DFT results

r2SCAN ΔSCF gives an O monovacancy next to an Al-for-Hf substitution in HZO (Pc, No. 7) (polar orthorhombic phase, Hf and Zr in alternate (001) planes, charge -1, on the O site with 2 Hf at 2.13 to 2.25 Å and 2 Zr at 2.13 to 2.26 Å, atom: Hf with 6 O at 2.05 to 2.23 Å, 2.1 Å from the defect) (remark: such values missed their lab check, which had only other elements; the frozen core may make Hf's shifts 10 to 20% too large) a Hf 4f core-level binding energy shift from the defect-free crystal of -1.16 eV, a Hf 4f BE shift due to initial-state effects, relative to the perfect lattice of -0.69 eV and a final-state term of the Hf 4f CLS (referenced to the defect-free bulk) of -0.47 eV.
PBE0-D3(BJ)/SMD//B3LYP-D4 gives the aqueous cleavage of the Si-B bond of SiH2(OH)-BH3⁻ (a cluster model of boron-doped silicon) by water (3 further explicit waters, in pure water, an alternative to the lowest path found, direct path with no adduct) (remark: this method missed its lab check) a maximum Gibbs energy rise from the reactants or any minimum to a later transition state at 25 °C of 128.0 kJ mol⁻¹.
LAK + Boltzmann transport with a constant relaxation time gives CuAu-type NaBi (crystal structure from r2SCAN) (remark: the same calculation in r2SCAN missed its lab check on Hall coefficients for a constant mean free path; without dispersion, so weakly bound layers or chains may lie too far apart; the lattice has imaginary phonons at 295 K in one or more functionals; a component's sign depends on the scattering that is assumed; so anisotropic that a polycrystal's value can lie far from the mean) an ordinary RH at 295 K (H ∥ a, low-field limit, negative if electron-like) of 1.09 ×10⁻¹⁰ m³/C, an ordinary Hall resistivity per unit field ρH/B at 295 K for weak B along c (negative for electron-like conduction) of -0.202 ×10⁻¹⁰ m³/C and an ordinary ⟨RH⟩ (295 K, B → 0, orientation average) of 0.659 ×10⁻¹⁰ m³/C.
r2SCAN+rVV10 gives oxygen occupying one selenium site in a single layer of 2H-WSe2 in vacuum with both in-plane lattice constants reduced by 2% (remark: a lower bound, as the guest's own compounds aren't counted; not checked against measurements) a ΔEf, neutral charge state, W-rich, O supplied by O2 gas of -2.91 eV and a ΔEf, neutral charge state, Se-rich, O supplied by O2 gas of -2.11 eV.
r2SCAN predicts that interstitial Au in α-quartz SiO2 (P3221) (net spin 1 μB at charge 0 and 0 μB at charge -1, in a metastable form at charge -1) (remark: one charge is never the lowest (negative U); such values missed their lab check) has an emission linewidth at 0 K for electron capture by the 0 charge state of 0.64 eV and a photoluminescence linewidth at 0 K for recombination of a valence-band hole with the defect in charge state -1 of 0.60 eV.
ωB97M-V//ωB97X-D3(BJ) predicts that the gas-phase dissociation TiMe2⁺ → TiMe + CH3⁺ (remark: not checked against measurements) has a dissociation energy at 0 K of 5.79 eV.
r2SCAN predicts that B impurity at the Σ9 (114)[1-10] symmetric tilt grain boundary in body-centered cubic W (1 solute atom per 0.85 nm²) (remark: this method missed its lab check) has a min E_seg vs. interstitial solute in bulk W (E_seg < 0: segregation favored) of -4.23 eV.
transition-state theory on ωB97M-V//r2SCAN+rVV10 gives the reaction Hf(NMe2)4 → HfC8H24N4(H)* (in which the surface's O-H bond parts, with what it took from the surface in brackets; Hf(NMe2)4 = tetrakis(dimethylamido)hafnium) at a full inhibitor layer of ethanethiol (bound by EtSH + OH* → C2H5S* + H2O; 3.3 per nm²), less one molecule per cell, on amorphous HfO2 surface bearing 6.7 OH groups per nm² (in-plane cell area 1.19 nm², pressure of the gas 10 Pa) (remark: not checked against measurements; one patch of a glass that a learned potential made; the product can fall back, so it assumes a further step that takes 1 s; with estimated vibrations) a base-10 logarithm of the per-site net rate in s⁻¹ at 150 °C, assuming no competing reactions of 1.6, a base-10 logarithm of the per-site net rate in s⁻¹ at 250 °C, assuming no competing reactions of -2.7 and a base-10 logarithm of the per-site net rate in s⁻¹ at 350 °C, assuming no competing reactions of -5.6.
r2SCAN+rVV10 gives a gain peak (mostly the symmetric C-H stretch of CH3 bonded to N) in the infrared difference spectrum (after less before, reacting groups only, field normal to the surface, 20 cm-1 line width) of the step Hf(NEtMe)4 → Hf(NEtMe)3* + NEtMe* on p(2×2) buckled-dimer reconstruction of clean Si(100) (slab model with a cell area of 1.2 nm²) (remark: not checked against measurements; this method's intensities are noisy on Si and Ge, and weak ones by twofold or more; the product may have lower forms) a ΔIIR gained per cell (equal-height single line) of 48 km/mol.
ωB97M-V//ωB97X-D3(BJ) predicts that gaseous SnMe3(NHMe) (name: trimethyl(methylamido)tin) (remark: the ion is at best metastable) has a fraction of the excess-electron orbital not spanned by the occupied free-atom shells at the anion equilibrium geometry of 9 % and a root-mean-square radius of the excess electron's orbital at the optimized anion geometry of 2.4 angstrom.
CCSD(T)//ωB97X-D3(BJ) gives the gas-phase ion-pair formation e⁻ + TeCl(OiPr) → Te(OiPr)⁺ + Cl⁻ + e⁻ (remark: not checked against measurements) a 0 K thermochemical threshold energy of 7.25 eV.
r2SCAN+rVV10 predicts that a Cl atom (bonded to Hf; one of 4 alike) of intact adsorbed HfCl4 on Si3N4(10-10) (β phase, NH2: 4.5 nm⁻², NH: 4.5 nm⁻²) (θ = 0.76 nm⁻²) has a Cl–Hf bond length of 2.36 angstrom and a Δz above the uppermost heavy atom of the adsorbate-free surface of 3.1 angstrom.
ωB97X-D3(BJ) predicts that gaseous GeMe3(SiH3)⁺ (doublet, cation of: trimethyl(silyl)germane) has a centre-to-ligand Ge–C distance of 1.928 angstrom, an interatomic distance d(Ge-Si) of 2.673 angstrom, a θ(C–Ge–C) of 118 deg and a bond angle ∠(C–Ge–Si) of 99 deg.
ωB97M-V/SMD//B3LYP-D4 gives the first saddle point along the In–O bond-breaking path for In(OH)2(H2O)-OIn(OH)2(H2O) (In2O3 cluster model) + Cl⁻ in water (3 further explicit waters, etchant at 1 mol/L, a path on which the metal first binds the new group; at this point: In-Cl forms) a Wiberg bond index of the In–O bond to the leaving group of 0.38, an intrinsic atomic orbital partial charge on the central indium atom of 1.51 e, a leaving O atom charge (IAO) of -0.91 e and an In-Cl WBO (bond being formed) of 0.24.
LAK with a full core hole on r2SCAN geometries predicts that an O atom (neighbours Ga at 1.82 Å (which has 5 O), In at 2.06 Å (7 O), In at 2.10 Å (6 O)) in amorphous In-Ga-O with In:Ga = 3:1 (quenched, defect-free, sample ID 2, 1 eV broadening applied, energy calibrant: measured ZnO peak) (remark: such values missed their lab check; a learned potential made the glass) has an oxygen K-edge photoabsorption onset (defined by σ reaching 0.25 Mb) of 531.55 eV, a spectral centroid Ec of the oxygen K-edge absorption in the range 528 to 548 eV of 539.30 eV, an O K-edge XANES peak energy (peak 1 of 2) of 532.7 eV and an O K-edge photoabsorption peak location (no. 2 of 2) of 538.9 eV.
ωB97M-V/SMD//B3LYP-D4 predicts that the aqueous cleavage of the Si-N bond of Si(OH)3-N(SiH3)2 (a cluster model of silicon nitride) by water (helped by H2SO4) (3 further explicit waters, etchant at 1 mol/L, its parts already together, an alternative to the lowest path found, associative path) (remark: this method missed its lab check; ωB97M-V's Si-N barriers are far below those from measured etch rates) has a maximum Gibbs energy rise from the reactants or any minimum to a later transition state at 25 °C of 48.3 kJ mol⁻¹.